DFT results

A free-standing 2D crystal of InS (uniaxial ε = +1.2% along the shortest lattice translation) was studied in DFT-r2SCAN (remark: doubtful), where its hole conductivity effective mass (directional harmonic mean) equals 3.772 m_e.
O3-NaCoO<sub>2</sub> (R-3m, rhombohedral) (uniaxial strain ε = +2% along [1-100]) was studied in DFT-PBEsol (remark: doubtful), where its hole conductivity effective mass (directional harmonic mean) equals 4.470 m_e.
Within WC, Cs<sub>2</sub>PbCdCl<sub>6</sub> (P4/mmm, tetragonal) (-0.5% biaxial strain parallel to (001)) is found to have a hole conductivity effective mass (directional harmonic mean) of 0.230 m_e.
wurtzite MgO (P63mc) (+3.6% shear strain between [1-100] and [0001]) was studied in PBEsol+D3, where its hole conductivity effective mass (directional harmonic mean) equals 0.834 m_e.
SnSiO<sub>4</sub> (P2, monoclinic) (+0.8% biaxial strain parallel to (010)) was studied in DFT-PBEsol, where its hole conductivity effective mass (directional harmonic mean) equals 5.151 m_e, its strain-induced change in total energy equals 0.496 meV/atom and its mean biaxial stress (tension positive) equals 0.708 GPa.
y-Y<sub>2</sub>Si<sub>2</sub>O<sub>7</sub> was studied in revPBE, where its hole conductivity effective mass (directional harmonic mean) equals 4.242 m_e.
Within rev-vdW-DF2, Pb8S3Se5 (Pm) (-0.8% biaxial strain in the (001) plane) (remark: doubtful: the gap is so narrow that the bands may be inverted) is found to have a hole conductivity effective mass (directional harmonic mean) of 0.119 m_e.
Within GLLB-SC, InGaO<sub>3</sub> (Cm, monoclinic) (uniaxial strain ε = +3% along [010]) is found to have a hole conductivity effective mass (directional harmonic mean) of 1.824 m_e.
Within DFT-PBEsol, Al2AsSb (R3m) is found to have a hole conductivity effective mass (directional harmonic mean) of 0.188 m_e, a G<sub>Hill</sub> of 32.90 GPa, an E<sub>Hill</sub> of 83.62 GPa, a C<sub>11</sub> of 109.6 GPa and a C<sub>12</sub> of 37.91 GPa.
Within DFT-PBEsol, Li2FeO3 (Cmc21) (remark: doubtful: the gap is so narrow that the bands may be inverted) is found to have a hole conductivity effective mass (directional harmonic mean) of 3.363 m_e.
Within optB88-vdW, HfSiO<sub>4</sub> (I4<sub>1</sub>md, tetragonal) is found to have a hole conductivity effective mass (directional harmonic mean) of 1.838 m_e.
Within DFT (LDA), La2LuAlO6 (C2/m) is found to have a hole conductivity effective mass (directional harmonic mean) of 1.330 m_e.
Sn<sub>2</sub>ZrTiO<sub>6</sub> (Pmm2, orthorhombic) (uniaxial strain ε = +1% along [001]) was studied in optB88-vdW (remark: doubtful), where its hole conductivity effective mass (directional harmonic mean) equals 0.564 m_e.
Within DFT-PBEsol, Pb<sub>4</sub>Sn<sub>2</sub>Bi<sub>2</sub>O<sub>13</sub> (Imm2, orthorhombic) is found to have a hole conductivity effective mass (directional harmonic mean) of 1.726 m_e.
Within DFT-PBE, K<sub>2</sub>PtBr<sub>4</sub> (P4/mmm, tetragonal) (remark: doubtful) is found to have a hole conductivity effective mass (directional harmonic mean) of 4.161 m_e.
Within r2SCAN+D3(BJ)-ATM, Zn<sub>8</sub>S<sub>3</sub>Se<sub>3</sub>Te<sub>2</sub> (P3m1, trigonal) is found to have a hole conductivity effective mass (directional harmonic mean) of 0.340 m_e.
Within optB88-vdW, ScAsSe<sub>2</sub>Te (R3m, rhombohedral) is found to have a hole conductivity effective mass (directional harmonic mean) of 0.835 m_e.
Within DFT-PBEsol, ScAlN2 (R-3m) is found to have a hole conductivity effective mass (directional harmonic mean) of 0.485 m_e.
tetragonal Mn2K2RbF7 (I4/mmm) was studied in DFT-PBE (remark: not the ground state), where its hole conductivity effective mass (directional harmonic mean) equals 1.248 m_e and its max. atomic spin moment m<sub>s</sub> equals 4.156 μ_B.
YPb<sub>2</sub>TaO<sub>6</sub> (Amm2, orthorhombic) (+4.5% strain along the [010] axis, no transverse cell relaxation) was studied in PW91, where its hole conductivity effective mass (directional harmonic mean) equals 0.800 m_e, its strain-induced change in total energy equals 12.77 meV/atom and its σ (uniaxial, tension positive) equals 5.387 GPa.
Within DFT-PBE, InAlS<sub>3</sub> (P6<sub>3</sub>/mmc, hexagonal) (remark: doubtful) is found to have a hole conductivity effective mass (directional harmonic mean) of 0.750 m_e.
Within DFT-r2SCAN, SrAl<sub>2</sub>SnO<sub>6</sub> (R32, rhombohedral) (remark: doubtful) is found to have a hole conductivity effective mass (directional harmonic mean) of 2.175 m_e.
KMgBi (P4/nmm, tetragonal) was studied in DFT-r2SCAN (remark: doubtful), where its hole conductivity effective mass (directional harmonic mean) equals 0.246 m_e.
Within DFT-PBEsol, double perovskite Cs<sub>2</sub>CuBiCl<sub>6</sub> is found to have a hole conductivity effective mass (directional harmonic mean) of 0.451 m_e.
Within GLLB-SC, BaHf2O6Sr (P4/mmm) (+1% biaxial strain in the (100) plane) (remark: doubtful) is found to have a hole conductivity effective mass (directional harmonic mean) of 1.636 m_e.
YAlGa<sub>2</sub>N<sub>4</sub> (I-4, tetragonal) (+1.6% strain along the [001] axis, no transverse cell relaxation) was studied in DFT-r2SCAN, where its hole conductivity effective mass (directional harmonic mean) equals 1.812 m_e, its strain-induced change in total energy equals 1.855 meV/atom and its σ (uniaxial, tension positive) equals 3.150 GPa.
Cd<sub>4</sub>SSe<sub>2</sub>Te (Cm, monoclinic) was studied in DFT (LDA), where its hole conductivity effective mass (directional harmonic mean) equals 0.153 m_e.
Within DFT-PBEsol, BaCaF4 (R-3m) (+1.5% biaxial strain in the (11-20) plane, other dimensions held) (remark: doubtful) is found to have a hole conductivity effective mass (directional harmonic mean) of 3.609 m_e.
CaGa<sub>2</sub>Se<sub>4</sub> (I-4, tetragonal) was studied in DFT-PBEsol (remark: doubtful), where its hole conductivity effective mass (directional harmonic mean) equals 1.334 m_e.
In<sub>6</sub>ScBN<sub>8</sub> (P-42m, tetragonal) was studied in DFT (LDA) (remark: doubtful), where its hole conductivity effective mass (directional harmonic mean) equals 1.415 m_e.
Within DFT-PBE, SiSn (P3m1, trigonal) (remark: doubtful: the gap is so narrow that the bands may be inverted) is found to have a hole conductivity effective mass (directional harmonic mean) of 0.072 m_e.
Hf<sub>2</sub>ZrS<sub>3</sub>Se<sub>3</sub> (P3m1, trigonal) ((0001) biaxial strain, ε<sub>∥</sub> = +1.5%, ε<sub>⊥</sub> = 0) was studied in rev-vdW-DF2, where its hole conductivity effective mass (directional harmonic mean) equals 0.257 m_e, its strain-induced change in total energy equals 4.683 meV/atom and its mean biaxial stress (tension positive) equals 2.171 GPa.